Task: estimate the optB88-vdW result for MoReO6 in #123 (at 7.5 GPa).
Answer: D(E) averaged from about 0.2 eV below to about 0.2 eV above E_F 0.157 states/eV per atom

Q: What does HSEsol give for TiO2 in #227?
A: The theoretical energy gap is 4.71 eV.
As measured, TiO2 (phase not stated) has a band gap of 3.0 eV (298 K).